At the PBE+D3(BJ) level, body-centered cubic Ag (remark: doubtful) shows an electronic DOS in a window of about ±0.4 eV centered on the Fermi energy of 0.264 states/eV per atom.